We ran rev-vdW-DF2 on SiF₃CH₃* on Si-terminated CoSi₂(111) and found that its adsorbate C–H bond length is 1.10 Å, its adsorbate C–Si bond length is 1.83 Å and its adsorbate Si–F bond length is 1.59 Å. When CH4 adsorbed on Al/Sc-terminated Al3Sc(111) is calculated with rev-vdW-DF2, the adsorbate C–H bond length is 1.10 Å.